Within EAM (force field), Al₄MoTi (C2/m) (remark: doubtful: it relaxed to a cell whose proportions differ from the given one's by over 8%; without LO-TO splitting) is found to have a highest-frequency Γ mode without LO–TO splitting of 293 1/cm.
Within PET-OMAD-S (machine-learned potential), Ru₂HfSc (P4/mmm) (remark: without LO-TO splitting) is found to have a highest-frequency Γ mode without LO–TO splitting of 286 1/cm.
Within PET-OMat-S (machine-learned potential), Pd₂PtFe₃ (P4/mmm) (remark: without LO-TO splitting) is found to have a highest-frequency Γ mode without LO–TO splitting of 241 1/cm.
Al₂In₃NAs₄ (R3m) was studied in PET-OMAD-S (machine-learned potential) (remark: without LO-TO splitting), where its highest-frequency Γ mode without LO–TO splitting equals 504 1/cm.
YZrCl2 (R3m) was studied in PBE+D3(BJ) (remark: without LO-TO splitting), where its highest-frequency Γ mode without LO–TO splitting equals 303 1/cm.
Within DFT-PBEsol, NbSiC₂ (R3m) (remark: without LO-TO splitting) is found to have a highest-frequency Γ mode without LO–TO splitting of 700 1/cm.
Within SevenNet-0+D3(BJ) (machine-learned potential), Zn₆SeTe₅ (C2) (remark: without LO-TO splitting) is found to have a highest-frequency Γ mode without LO–TO splitting of 189 1/cm.
Within MACE-MPA-0 (machine-learned potential), Pd₂TeSe₃ (P2₁) (remark: without LO-TO splitting) is found to have a highest-frequency Γ mode without LO–TO splitting of 163 1/cm.
ZrHfAs₄ (Pmn2₁) was studied in PET-OMat-S (machine-learned potential) (remark: without LO-TO splitting), where its highest-frequency Γ mode without LO–TO splitting equals 258 1/cm.
Within DFT-PBEsol, AlGa₂PAs₂ (I4̄m2) (remark: without LO-TO splitting) is found to have a highest-frequency Γ mode without LO–TO splitting of 387 1/cm.
Within PET-OMat-S (machine-learned potential), NiPtCo₂Fe₂ (Amm2) (remark: without LO-TO splitting) is found to have a highest-frequency Γ mode without LO–TO splitting of 254 1/cm.
NiFeYSi₂ (I4̄m2) was studied in DFT-PBEsol (remark: without LO-TO splitting), where its highest-frequency Γ mode without LO–TO splitting equals 416 1/cm.
Within MACE-MPA-0+D3(BJ) (machine-learned potential), V₂ZrO₆H₂ (P3̄m1) (remark: doubtful: it relaxed to a cell whose proportions differ from the given one's by over 8%; without LO-TO splitting) is found to have a highest-frequency Γ mode without LO–TO splitting of 1847 1/cm.
Ga₂InSb₃ (Imm2) was studied in PET-MAD-S 1.6 (machine-learned potential) (remark: without LO-TO splitting), where its highest-frequency Γ mode without LO–TO splitting equals 213 1/cm.
Cd₅S₃SeTe (R3m) was studied in DFT-PBEsol (remark: without LO-TO splitting), where its highest-frequency Γ mode without LO–TO splitting equals 287 1/cm.
Within DFT-PBE, NiLa₂S₄ (I4/mmm) (remark: without LO-TO splitting) is found to have a highest-frequency Γ mode without LO–TO splitting of 274 1/cm.